Simulation summary

## InGaZnO<sub>4</sub> (amorphous, low density, 4.75 g/cm³), Zn atom (bonded to 3 O; to 4 O without the defect; 2.49 Å from the defect) at an O vacancy holding one H (charge +1; as H on metal; the missing O was bonded to 2 In and 1 Zn; nearest metals In at 2.1 Å, Zn at 2.5 Å, In at 2.6 Å, Zn at 2.9 Å and Zn at 3.7 Å)
r²SCAN results
remark: such values missed their lab check; a learned potential made the glass
zinc-67 quadrupolar coupling C_Q: 57.8 MHz
electric field gradient asymmetry parameter: 0.32